MgCl₂ (0001) (P-3m1)/CuGaS₂ (101) (I-42d); r2SCAN+rVV10 with HSE06 band edges; Ev(MgCl₂) - Ev(CuGaS₂): -3.12 eV; Ec(MgCl₂) - Ec(CuGaS₂): 1.70 eV
PdCoO2 on Ge(111); r2SCAN with HSE06 band edges (remark: this method failed a lab check: a barrier's change between two nitrides or other such compounds on Si or Ge); electron barrier height: 0.650 eV; hole barrier height: 0.00253 eV
Yb (100) (Fm-3m) covered by Ca (100) (Fm-3m); r2SCAN+rVV10; separation work: 1.28 J/m2; shortest interfacial contact distance: 3.82 angstrom
HfNF in R-3m, #166; r2SCAN meta-GGA; theoretical density: 10.23 g/cm3; E_hull (compound itself excluded from the hull): 50 meV/atom; cohesion energy: 6.84 eV/atom
ZnCr4Se3S in P-31m, (10-12) surface; r2SCAN meta-GGA; work function Φ: 4.23 eV
Tm (10-10) (P6₃/mmc) covered by ScS (100) (Fm-3m); r2SCAN+rVV10; separation work: 1.70 J/m2; shortest interfacial contact distance: 2.66 angstrom; work function difference (ScS minus Tm): -0.725 eV
RbHoSe₂ (0001) (R-3m) covered by BeO (11-20) (P6₃mc), lattice match 2; r2SCAN+rVV10; separation work: 0.166 J/m2; shortest interfacial contact distance: 3.09 angstrom; interface dipole: 0.285 eV
NiCl₂ (0001) (R-3m) covered by SrAgP (10-10) (P6₃/mmc); r2SCAN+rVV10; separation work: 0.293 J/m2; shortest interfacial contact distance: 2.90 angstrom; interface dipole: -1.08 eV